First-principles data

According to HSE06, tetragonal La2O5S2Zr2 (I4/mmm, tetragonal) (under 6 GPa) (remark: without LO-TO splitting) has a highest zone-center phonon frequency of 886 cm-1.